According to DFT-PBE, MnCoOS (Cm) has a ΔH_f of -0.75 eV atom⁻¹.
According to PET-MAD-S 1.6 (machine-learned potential), Ag2CuSn (P-6m2) has a ΔH_f of 0.20 eV atom⁻¹.
According to SevenNet-l3i5 (machine-learned potential), NbOF2 (P4/mmm) has a ΔH_f of -2.71 eV atom⁻¹.
According to r²SCAN+D3(BJ), GeSSe (P21/m) has a ΔH_f of -0.25 eV atom⁻¹.
At the DFT (LDA) level, Bi4PO4I (C2/m) shows a ΔH_f of -0.88 eV atom⁻¹.
According to DFT (LDA), Nb3MoCo12 (P4/mmm) (remark: doubtful: it includes the strain energy of another functional's geometry) has a ΔH_f of -0.21 eV atom⁻¹.
According to DFT-PBEsol, ordered Ta1.6Nb0.4B (C2/m) has a ΔH_f of -0.37 eV atom⁻¹.
At the revTPSS level, vanadyl molybdate (I4mm) (remark: doubtful: it includes the strain energy of another functional's geometry) shows a ΔH_f of -1.87 eV atom⁻¹.
At the SevenNet-0 (machine-learned potential) level, HfV2TiSi8 (Cm) (remark: doubtful: it relaxed to a cell whose proportions differ from the given one's by over 8%) shows a ΔH_f of -0.47 eV atom⁻¹.
At the DFT (LDA) level, Fe4Co3Pt (Cmmm) (remark: doubtful: it includes the strain energy of another functional's geometry) shows a ΔH_f of 0.07 eV atom⁻¹.
According to PET-OMat-S (machine-learned potential), ScY (R-3m) has a ΔH_f of 0.08 eV atom⁻¹.
At the SevenNet-l3i5 (machine-learned potential) level, AuInSe2 (P3m1) shows a ΔH_f of -0.27 eV atom⁻¹.
At the DFT-PBEsol level, La2LuAlO6 (C2/m) (remark: doubtful: it includes the strain energy of another functional's geometry) shows a ΔH_f of -3.52 eV atom⁻¹.
According to DFT (LDA), AlB5N4P2 (Cm) (remark: doubtful: it includes the strain energy of another functional's geometry) has a ΔH_f of -0.61 eV atom⁻¹.
According to SevenNet-l3i5 (machine-learned potential), ordered AlP0.6As0.4 (R3m) has a ΔH_f of -0.59 eV atom⁻¹.
At the rev-vdW-DF2 level, AuBiH4 (Cmmm) shows a ΔH_f of 0.48 eV atom⁻¹.
According to DFT-PBEsol, In5PNSb3 (R3m) has a ΔH_f of 0.13 eV atom⁻¹.
At the DFT-PBE level, HfMoN2 (P-6m2) shows a ΔH_f of -0.87 eV atom⁻¹.
At the SevenNet-l3i5 (machine-learned potential) level, BaZr3O6 (R32) (remark: doubtful: it relaxed to a cell whose proportions differ from the given one's by over 8%) shows a ΔH_f of -2.87 eV atom⁻¹.
At the MACE-MPA-0 (machine-learned potential) level, ScInO3 (R-3) shows a ΔH_f of -2.61 eV atom⁻¹.
At the SevenNet-l3i5 (machine-learned potential) level, PbSnCO (P3m1) (remark: doubtful: it includes the strain energy of another functional's geometry) shows a ΔH_f of -0.01 eV atom⁻¹.
According to AM05, CrNbS2O10 (P4) has a ΔH_f of -1.68 eV atom⁻¹.
According to PW91, YScGaN3 (P3m1) (remark: doubtful: it includes the strain energy of another functional's geometry) has a ΔH_f of -1.42 eV atom⁻¹.
At the PET-MAD-S 1.6 (machine-learned potential) level, RbInTe2 (I4/mcm) shows a ΔH_f of -0.92 eV atom⁻¹.